DFT results

Task: estimate the GGA-PBEsol result for the Pb_Bi defect in NiBiF₅ (#15) (1 in 4) (remark: not the ground state).
Answer: substitution energy 0.8 eV

Task: estimate the vdW-DF2 result for the Hg_In defect in rocksalt indium mononitride (#225) (1 in 16).
Answer: substitution energy 2.8 eV

Q: What does MS-B86bl give for N substituting for S in Cs4SSe (R-3m) (1 in 4) (remark: doubtful: it includes the strain energy of another functional's geometry)?
A: The substitution energy is 5.5 eV.

Task: estimate the DFT-LDA result for the Zn_Al defect (site 4 of 4) in Mo₃Al₈ (#12) (1 in 24) (remark: doubtful: it includes the strain energy of another functional's geometry).
Answer: substitution energy 0.5 eV

Q: What does BEEF-vdW give for Ga substituting for Sn (site 1 of 2) in TiPt12Sn3 (P4/mmm) (1 in 6) (remark: doubtful: it includes the strain energy of another functional's geometry)?
A: The substitution energy is -0.3 eV.

Task: estimate the HSE result for the Sn_Sc defect in orthorhombic perovskite scandium orthoaluminate (1 in 8) (remark: doubtful: it includes the strain energy of another functional's geometry).
Answer: substitution energy 7.6 eV

Q: What does rVV10 give for Br substituting for Te (3-fold site) in hexagonal Sb2Te (P-3m1) (1 in 12)?
A: The substitution energy is -0.4 eV.

Q: What does MACE-MPA-0 (machine-learned potential) give for Mo substituting for V in KVCl6 (F-43m) (1 in 4)?
A: The substitution energy is 0.8 eV.

Q: What does GGA-PBEsol give for K substituting for Cs in CsRbZn2P2 (P-3m1) (1 in 4)?
A: The substitution energy is 0.1 eV.

Q: What does HSE give for the Te_Se defect (site 1 of 2) in Cd₄SSe₃ (#31) (1 in 12) (remark: doubtful: it includes the strain energy of another functional's geometry)?
A: The substitution energy is 0.4 eV.

Q: What does optB88-vdW give for the Sn_Si defect (site 2 of 5) in Ge₉Si₅ (#8) (1 in 15) (remark: doubtful: it includes the strain energy of another functional's geometry)?
A: The substitution energy is 0.2 eV.

Q: What does GGA-PBEsol give for the Pt_Cu defect in TiCu₂Al (#194) (1 in 16)?
A: The substitution energy is -1.4 eV.

Task: estimate the HSE result for the Sb_S defect (4-fold site) in Ba₂Cu₃VS₆ (#15) (1 in 12) (remark: doubtful: it includes the strain energy of another functional's geometry).
Answer: substitution energy 2.5 eV

Task: estimate the r²SCAN+D3(BJ) result for the I_Cl defect (next to 1 Ag) in Cs₂AgAuCl₆ (#139) (1 in 24).
Answer: substitution energy 0.8 eV

Q: What does optB86b-vdW give for the Ni_Si defect in CaF2-type cobalt disilicide (1 in 32) (remark: doubtful: it includes the strain energy of another functional's geometry)?
A: The substitution energy is 1.1 eV.

Task: estimate the r²SCAN result for the Fe_Mn defect (site 2 of 2) in Mn₆GaGe (#187) (1 in 18) (remark: doubtful: the cells may be in different spin or electronic states, so their differences needn't come from the stated change).
Answer: substitution energy 0.9 eV

Task: estimate the HSE result for Se substituting for S (site 2 of 2) in Ag2ZnSnS3Te (P1) (1 in 15) (remark: doubtful: it includes the strain energy of another functional's geometry).
Answer: substitution energy 0.0 eV

Q: What does r²SCAN give for the S_N defect in Mo₃Ni₂N (#213) (1 in 4)?
A: The substitution energy is 2.7 eV.

Q: What does WC give for Rh substituting for Si in zinc-blende SiGe (F-43m) (1 in 16) (remark: doubtful: it includes the strain energy of another functional's geometry)?
A: The substitution energy is 1.2 eV.

Task: estimate the SevenNet-0 (machine-learned potential) result for the Au_Pd defect (4-fold site) in Y₂Pd₃ZnSi₄ (#115) (1 in 12).
Answer: substitution energy 0.7 eV

Q: What does HSE give for the Nb_Ta defect (site 2 of 2) in Ta₂WMoO₁₁ (#160) (1 in 4) (remark: doubtful: it includes the strain energy of another functional's geometry)?
A: The substitution energy is 0.8 eV.

Q: What does GGA-PBEsol give for the Mg_Cu defect in Cu₂HgGeS₂Te₂ (#42) (1 in 8)?
A: The substitution energy is -1.2 eV.

Task: estimate the rVV10 result for Pb substituting for As (next to 3 Se) in As2SSe2 (P-1) (1 in 12).
Answer: substitution energy -0.2 eV

Q: What does r²SCAN give for the Mo_Cr defect in CrPd₃Au₂ (#12) (1 in 6) (remark: not the ground state; doubtful)?
A: The substitution energy is 0.4 eV.